DFT results

We ran r2SCAN+U on Li4Co2PO4F5 [Cmc21, #36] and found that its volume per atom is 10.4 A^3/atom.
We ran r²SCAN on V4SnTl3O16 [Pmm2, #25] and found that its formation energy is -1.82 eV atom⁻¹.
We ran r²SCAN on Rh3La2C2 [P1, #1] and found that its volumetric mass density is 8.60 g/cc, its E_hull (compound itself excluded from the hull) is 67 meV atom⁻¹, its crystal binding energy relative to isolated atoms is 6.13 eV atom⁻¹ and its density of states at the Fermi level is 0.30 per eV per atom.
When AgSc3 [Imma, #74] is calculated with r²SCAN, the magnetic moment is 0.00 μ_B/atom.
When Fe5LaP3 [Cmcm, #63] is calculated with GGA-PBEsol, the maximum on-site magnetic moment is 2.06 Bohr magnetons, the μ_0M_s is 0.00 T, the magnitude of the spin polarisation P at the Fermi energy is 0.00 % and the min(E_non-FM) − EFM is -19 meV per magnetic atom.
When Nb2LiO4 [Pnnm, #58] is calculated with PBEsol+DMFT at 600 K, the magnetic-ion contribution to the states at the poorer edge of the DMFT gap (0 if there is no gap or a wide band sets it) is 0.00 %.
We ran r2SCAN+rVV10 on the (0001) surface plane of Rh6CrMo [P-6m2, #187] and found that its specific surface energy is 2.76 J/m2.
When V2Nb3Te4 [C2/m, #12] is calculated with GGA-PBEsol, the K0 is 94 GPa.
We ran r²SCAN on TiNiB6N6F6 [P312, #149] and found that its formation energy is -2.05 eV atom⁻¹.
We ran r²SCAN on Y2O3 (yttrium sesquioxide) [P63/mmc, #194] and found that its magnetic moment is 0.00 μ_B/atom.
When the (11-1) surface plane of SnV3Sb2 [P21/m, #11] is calculated with r²SCAN, the specific surface energy is 0.85 J/m2.
When BePF7 [R-3, #148] is calculated with r2SCAN+rVV10, the elastic shear modulus is 8 GPa and the modulus of elasticity in tension is 20 GPa.
We ran r²SCAN on RhBa3As3 [C2/m, #12] and found that its calculated band gap Eg is 0.12 eV.
We ran r2SCAN+rVV10 on the (102) surface plane of CuMnBaAsTe [P4/nmm, #129] and found that its specific surface energy is 0.69 J/m2.
We ran r2SCAN+rVV10 on Bi2TeSe6 [C2/m, #12] and found that its formation energy is -0.19 eV atom⁻¹.
When Zn4YGe2 [P-3m1, #164] is calculated with r²SCAN, the formation energy is -0.30 eV atom⁻¹.